Calculated properties

Formula  Symmetry  Case  Method  Remark  Result
Mg3PdAu8  No. 115  -  SevenNet-l3i5 (machine-learned potential)  -  ΔHf -0.3 eV/atom
Sc4In3N7  No. 160  -  GGA-PBEsol  -  hole conductivity effective mass (directional harmonic mean) 0.427 m_e
HfVMnOs  No. 216  -  PBE+rVV10L  -  mean Fermi speed 3.791 10⁵ m/s
Al2GeSiO7  No. 8  -  MACE-MPA-0 (machine-learned potential)  -  G_VRH 79.03 GPa; aggregate Young's modulus Y (VRH) 203.7 GPa; Hill-averaged Poisson ratio 0.289; aggregate compressional wave velocity VP 8.444 km/s; transverse wave speed cT in a polycrystalline solid 4.600 km/s; θD from the mean sound velocity 691.6 K
beta-Sn3N4  P63/m  +1.5% uniaxial strain along [0001]  GGA-PBE  -  energy relative to the unstrained structure 2.347 meV atom⁻¹; uniaxial stress σ (positive in tension) 2.993 GPa
Mn2IrCo  No. 12  (001) biaxial strain, ε = +1%  GGA-PBEsol  not the ground state  first-shell Mn bond distance (max.) 2.633 Å; relative change in the (001) interplanar spacing -0.823 %
silicon(IV) oxide  No. 182  (0001) biaxial strain, ε = +1.2%  revPBE  doubtful  hole conductivity effective mass (directional harmonic mean) 1.600 m_e
clinoenstatite (magnesium metasilicate)  No. 14  under biaxial strain of +1.6% in the (010) plane, other dimensions fixed  r²SCAN  -  energy relative to the unstrained structure 4.746 meV atom⁻¹; mean in-plane stress (negative in compression) 4.342 GPa
ordered K0.5Li0.5Ta0.5Nb0.5O3  No. 146  -  SevenNet-l3i5 (machine-learned potential)  without LO-TO splitting  highest Γ-point phonon frequency 901 cm-1
ordered Sn0.2Si0.8C  No. 44  -  GFN1-xTB (tight binding)  without LO-TO splitting  highest Γ-point phonon frequency 871 cm-1
PtFeCo3Ni3  No. 99  -  GGA-PBE  -  average volume per atom 12 Å³ per atom
AuCuSb  No. 129  -  GGA-PBE  -  calculated VBM–CBM gap 0.0 eV
KLaTi2O6  No. 38  -  r²SCAN  -  frequency of the lowest Γ-point optical mode (negative values denote imaginary frequencies) 32.95 cm-1; one-third of the trace of the high-frequency dielectric tensor 5.772; direction-averaged n(0) 2.402
CuSbCl4  P2/m  -  DFT-LDA  -  frequency of the lowest Γ-point optical mode (negative values denote imaginary frequencies) 54.51 cm-1
PtMoS2Te2  No. 156  -  rVV10  -  density 7.480 g/cm3; average nearest-neighbor distance 2.574 Å; lattice parameter along the a axis 3.494 Å; cell length c 12.81 Å; mean distance between the platinum site and the 6 closest atoms 2.636 Å
Cd3PSb  No. 25  -  MS2  -  density of electronic states g(E) within roughly 0.2 eV on either side of the Fermi level 0.170 states/eV per atom
SnPb3Br8  No. 187  -  GLLB-SC  -  hole conductivity effective mass (directional harmonic mean) 2.079 m_e
plumbous oxide  -  ultrathin sheet, biaxially strained in plane by +1%  PW91  -  ionization potential (IP) 4.9 eV
YGa2InN4  No. 119  cell parameters taken from YSc2InN4  GGA-PBEsol  doubtful  density of electronic states g(E) within roughly 0.2 eV on either side of the Fermi level 0.033 states/eV per atom
La2Sb  No. 139  cell parameters taken from Ca2Sb  GGA-PBEsol  -  average nearest-neighbor distance 3.176 Å; d_avg (La site to first-shell neighbours) 3.469 Å
LaZn2  No. 191  pressure: 2 GPa  PW91  -  calculated VBM–CBM gap 0.0 eV
CoPdNi2Si8  No. 8  under biaxial strain of +1.6% in the (001) plane, other dimensions fixed  r²SCAN  -  density of electronic states g(E) within roughly 0.4 eV on either side of the Fermi level 0.205 states/eV per atom; energy relative to the unstrained structure 7.292 meV atom⁻¹; mean in-plane stress (negative in compression) 5.376 GPa
InVSe4  No. 65  pressure: 5 GPa  PET-OMat-S (machine-learned potential)  -  average volume per atom 23 Å³ per atom
ScIn3Al2N6  No. 8  -  PET-OMAD-S (machine-learned potential)  -  bulk elastic modulus 151 GPa